Simulation summary

formula & system & method & remark & result \\
\hline
bare Mo(110) & reaction Mo-[C3H7Si]* + MoO2Cl2 → Mo-MoOCl2(O[C3H7Si])* at a full inhibitor layer of trichloro(propyl)silane (bound by Si(nPr)Cl3 → SiC3H7* + 3 Cl*; 2.0 per nm²), 1.54 nm² cell & optB88-vdW//r²SCAN+rVV10 & not checked against measurements; from a constrained structure, not a true saddle; the top may be a constrained point on the way into the layer & energy of the transition state with respect to the separated reactants -0.57 eV \\
aqueous cleavage of the Si-O bond of Si(OH)2-O in the ring Si(OH)2O(SiH2O)4 (a cluster model of SiO2) by water (helped by H3PO4) & 3 extra explicit H2O, [etchant] = 1 M, associative pathway & r²SCAN-D4/SMD//B3LYP-D4 & this method missed its lab check & Gibbs energy of activation at 25 °C taken as the largest increase from the reactants or any preceding minimum 82.2 kJ mol⁻¹; per-bond log10 TST rate (rate in s⁻¹) for 1 M etchant at T = 25 °C -1.6 \\